DFT results

reduced-density amorphous InGaZnO4 (ρ = 5.24 g cm⁻³), In atom (with a share of the trapped electrons; neighbours O at 2.06, 2.18 and 2.19 Å; nearest metal Zn at 2.63 Å; 1.86 Å from the defect) at an O vacancy (charge 0; the missing O was bonded to 1 In and 3 Zn; nearest metals Zn at 1.8 Å, In at 1.9 Å, Zn at 2.3 Å and Zn at 2.7 Å) by r2SCAN (remark: such values missed their lab check, which had only other elements; a learned potential made the glass) -> quadrupole coupling C_Q of ¹¹⁵In -364 MHz, field-gradient asymmetry η 0.75